Calculated properties

ωB97M-V without VV10//ωB97X-D3(BJ) run on gaseous Zn(NH2), name: amidozinc finished: dipole moment = 1.06 D
r2SCAN+rVV10 run on bare (-111) surface of monoclinic HfO2, F atom (in F5Mo; bonded to Mo, and to 2 Hf of the surface) of the adsorbed product of the step MoF6 → MoF5* + F*, adsorbate coverage of 0.76 per nm² (remark: the product may have lower forms) finished: bond length F-Mo = 2.08 Å, shortest bond length F-Hf (to the surface) = 2.35 Å, longest bond length F-Hf (to the surface) = 2.61 Å, height above the adsorbate-free surface's top heavy atom = 0.6 Å
RPBE on rescaled r2SCAN geometries run on Ru [P63/mmc], free-standing 0.64 nm thick (0001) film, 3 atomic layers, with 7.9 Cl atoms/nm² adsorbed in an ordered layer on the top face, 300 K, current along [1-100] (remark: not checked against measurements; the adsorbed atoms are so close that they probably repel and overlap) finished: ballistic conductance per width = 11.8 G₀/nm, ballistic conductance per cross-sectional area = 1.42 ×10¹⁵ S/m², ratio to the bulk's ballistic conductance per area = 1.03, ratio to the bulk's conductivity (at the same constant relaxation time) = 0.877, ratio to the clean film's ballistic conductance (along the same crystal direction) = 0.904
scalar-relativistic CCSD(T) run on single gas-phase pair of neutral Kr atoms, head-on approach along the lowest potential curve found, at the stated c.m. energy (remark: the same calculation in r2SCAN missed its lab check on noble gases' repulsion below 80 eV) finished: distance of closest approach (at 1 eV) = 2.682 Å, distance of closest approach (at 3 eV) = 2.349 Å, distance of closest approach (at 10 eV) = 1.955 Å, distance of closest approach (at 30 eV) = 1.572 Å, distance of closest approach (at 100 eV) = 1.172 Å, distance of closest approach (at 300 eV) = 0.876 Å
transition-state theory on r2SCAN+rVV10 run on clean molybdenum (110) surface, reaction MoO2Cl2 → MoO2Cl* + Cl* at a full inhibitor layer of ethanol (bound by EtOH → C2H5O* + ½ H2; 5.9 per nm²), A = 1.54 nm², P = 10 Pa (remark: not checked against measurements; from a constrained structure, not a true saddle; the adsorbed precursor is ionized, so this holds only at about one per cell; the inhibitors move aside, over an unknown barrier; the top may be a constrained point on the way into the layer; with estimated vibrations) finished: Arrhenius activation energy of the reaction from the adsorbed state (400 °C) = 0.14 eV, log10 of the prefactor of the reaction from the adsorbed state in s⁻¹ (400 °C) = 11.8, log10 of the rate constant of the reaction from the adsorbed state in s⁻¹ (400 °C) = 10.8
r2SCAN-D4//ωB97X-D3(BJ) run on RuBr⁻ + Cl dissociation channel of electron attachment to an isolated RuClBr molecule (remark: not checked against measurements) finished: thermochemical threshold energy at 0 K = 2.62 eV
transition-state theory on ωB97M(2)//PBE0-D3(BJ) run on the gas-phase reaction TeEt2 + H2O → TeEt(OH) + C2H6 (remark: not checked against measurements; the barrier from the reactants' complex may be much higher) finished: log10 of the rate per molecule in s⁻¹ under 100 Pa of the co-reactant (200 °C) = -27.2, log10 of the rate per molecule in s⁻¹ under 100 Pa of the co-reactant (300 °C) = -22.0, log10 of the rate per molecule in s⁻¹ under 100 Pa of the co-reactant (400 °C) = -18.2
r²SCAN run on glassy InGaZnO4, O atom (bonded to 1 In, 1 Ga and 1 Zn at 1.85 to 2.11 Å), quenched sample no. 7, free of defects (remark: such values missed their lab check; a learned potential made the glass) finished: quadrupole coupling C_Q of ¹⁷O = 5.85 MHz, field-gradient asymmetry η = 0.70
r2SCAN-D4//PBE0-D3(BJ) run on the gas-phase reaction ZnCp2 → ZnCp + Cp (remark: not checked against measurements) finished: bond dissociation enthalpy at 298 K = 234.9 kJ/mol
rev-vdW-DF2 run on adsorbed CCHCHCHCC on Rh(111) (remark: this method missed its lab check) finished: formation energy (against CH4(g) and H2(g)) = 6.35 eV
binary-encounter-Bethe (BEB) theory on Hartree-Fock orbitals with an ωB97M-V threshold run on gaseous Co(SiH3)(CO)4, name: tetracarbonyl(silyl)cobalt (remark: not checked against measurements; its ionization threshold is unsure; Hartree-Fock's electronic state may differ from DFT's) finished: electron-impact ionization rate coefficient (Maxwellian electrons, kT = 2 eV) = 3.3e-16 m³/s, electron-impact ionization rate coefficient (Maxwellian electrons, kT = 3 eV) = 2.4e-15 m³/s, electron-impact ionization rate coefficient (Maxwellian electrons, kT = 5 eV) = 1.5e-14 m³/s, electron-impact ionization rate coefficient (Maxwellian electrons, kT = 10 eV) = 8.8e-14 m³/s
r2SCAN+rVV10 run on a shorted capacitor of wurtzite GaN (0001) between Pd(111) electrodes, 8 cation planes thick, fcc Pd strained to fit the film, abrupt single-domain model, at the interface that the polarization points toward (remark: not checked against measurements) finished: areal density of contacts from the film's Ga to the electrode's Pd = 26.6 per nm², shortest length of contacts from the film's Ga to the electrode's Pd = 2.42 Å, mean length of contacts from the film's Ga to the electrode's Pd = 2.65 Å
r²SCAN run on amorphous 4:2:3 indium-gallium-zinc oxide, Ga atom (neighbours O at 1.82, 1.89, 1.94 and 2.19 Å; H at 1.68 Å; nearest metal Zn at 3.03 Å; 1.68 Å from the defect) at an O vacancy holding one H (charge -1; as H on metal; the missing O was bonded to 2 In and 1 Ga; nearest metals Ga at 1.7 Å, In at 2.1 Å, Zn at 2.7 Å, In at 3.4 Å and Zn at 3.5 Å) (remark: such values missed their lab check; a learned potential made the glass; it may ionize in a larger cell; metals trap two of the electrons, and in HSE06 such forms are almost never as stable as charge +1; includes a lasting rearrangement of the glass) finished: quadrupole coupling C_Q of ⁷¹Ga = -15.9 MHz, field-gradient asymmetry η = 0.58
DD-PBE0 on HSE06 geometries run on zinc-blende silicon carbide, point defect B_C, 3C, q = +1, S = 1, ~C_3v (remark: such values missed their lab check; the ground state is unsure; not corrected for spin contamination) finished: zero-field splitting D (spin-spin part only) = 2997 MHz, size of the zero-field splitting E (spin-spin part only) = 0.00 MHz
CCSD(T)//ωB97X-D3(BJ) run on reaction RuOBr4(g) → RuBr4(g) + O(g) (remark: not checked against measurements; some of this molecule's thresholds have a large triples correction) finished: bond dissociation energy at 0 K = 3.53 eV
HSE06-D3(BJ)//r2SCAN+rVV10 run on amorphous Si3N4 with 4.3×10¹⁴ cm⁻² NH2 and 4.3×10¹⁴ cm⁻² NH, (cyclopentadienyl)tris(dimethylamido)hafnium adsorbed on a full inhibitor layer of butylamine (bound by BuNH2 → C4H11N*; 1.7 per nm²), cell footprint 1.16 nm² (remark: not checked against measurements; one patch of a glass that a learned potential made; the slab has a lower form) finished: molecular adsorption energy (negative if bound) = -1.10 eV